{"compound": "C20Cl14N4", "space_group": "P-1", "system": "P = 3 GPa", "method": "DD-RSH-CAM", "calculated electronic band gap [eV]": 2.98}
{"compound": "cadmium tin nitride (CdSnN2)", "space_group": "I41/amd", "method": "mBEEF", "average DOS within approximately ±0.2 eV of the Fermi level [states/eV per atom]": 0.054}